GGA-PBEsol predicts that zinc atoms randomly occupying molybdenum lattice sites in cubic Mo in Im3̄m (concentration of 3.0 per 100 host sites) has a typical nearest-neighbour Zn–Zn separation of 5.30 Å, a typical distance d(Zn–Mo) to the closest Mo atom of 2.72 Å and a typical nearest-neighbour Mo–Mo separation of 2.68 Å.